DFT results

r2SCAN+rVV10 gives CuAuSe (space group Pnma, No. 62) a density of 9.70 g/cm³, an energy above competing phases of 14 meV/atom, a cohesive energy of 3.66 eV/atom and a states at Fermi level of 0.00 per eV per atom. r2SCAN+rVV10 predicts that In3SbS4 (space group P-1, No. 2) has a density of 4.71 g/cm³, an energy above competing phases of 45 meV/atom and a cohesive energy of 3.50 eV/atom. r2SCAN+rVV10 gives MgAuInSe2 (space group P21/m, No. 11) a density of 7.19 g/cm³, an energy above competing phases of 39 meV/atom, a cohesive energy of 3.56 eV/atom and a states at Fermi level of 0.09 per eV per atom. DFT (r2SCAN) gives ScZrN (space group P3m1) a density of 5.12 g/cm³, an energy above competing phases of 101 meV/atom, a cohesive energy of 6.20 eV/atom and a states at Fermi level of 0.53 per eV per atom. r2SCAN+U gives MnHfO3 (space group R3c, No. 161) a density of 7.76 g/cm³ and an energy above competing phases of 15 meV/atom. r2SCAN+rVV10 gives Cr2Si (space group I4/mmm) a density of 6.30 g/cm³, a cohesive energy of 4.19 eV/atom and a states at Fermi level of 1.066 per eV per atom. DFT (PBEsol) predicts that Heusler Co2TiAl has a density of 6.69 g/cm³, an energy above competing phases of -76 meV/atom and a states at Fermi level of 0.43 per eV per atom. DFT (r2SCAN) gives TbTe (space group P4/nmm) a density of 8.14 g/cm³ and a states at Fermi level of 0.459 per eV per atom. DFT (r2SCAN) predicts that ZrRu2O5 (space group Pmn21) has a density of 6.71 g/cm³, an energy above competing phases of 98 meV/atom, a cohesive energy of 6.04 eV/atom and a states at Fermi level of 0.29 per eV per atom. DFT (r2SCAN) gives Zr4IrSi4 (space group C2/m) a density of 7.14 g/cm³, an energy above competing phases of 31 meV/atom, a cohesive energy of 6.42 eV/atom and a states at Fermi level of 0.51 per eV per atom. DFT (r2SCAN) predicts that Ga2Ge (space group Pmma, No. 51) has a density of 5.87 g/cm³, an energy above competing phases of 172 meV/atom, a cohesive energy of 3.01 eV/atom and a states at Fermi level of 0.29 per eV per atom. r2SCAN+rVV10 predicts that Sn3O5Te (space group P21/m, No. 11) has a density of 6.62 g/cm³, an energy above competing phases of 47 meV/atom, a cohesive energy of 4.63 eV/atom and a states at Fermi level of 0.06 per eV per atom.